HSE06+D3 run on Hg₃Se₂F₂ (I2₁3, no. 199) finished: volume = 21 Å³/atom
DFT (r2SCAN) run on ZrNbAl (Pnma, no. 62) finished: volume = 19 Å³/atom
r²SCAN+U run on Mn₂FeO₆ (P1, no. 1) finished: volume = 10 Å³/atom
DFT (r2SCAN) run on Ti₃Rh₂Cd₃ (P-62m, no. 189) finished: volume = 17 Å³/atom
r²SCAN+rVV10 run on SrCa2SnS4 (P2/m) finished: volume = 24 Å³/atom
r²SCAN+D4 run on GeHCl₂F (P2₁/c, no. 14) finished: volume = 21 Å³/atom
DFT-PBE run on Ac₂O₂Se (P2₁/m, no. 11) finished: volume = 25 Å³/atom
DFT (r2SCAN) run on Mn₃Fe₂Se₆ (P-3m1, no. 164) finished: volume = 22 Å³/atom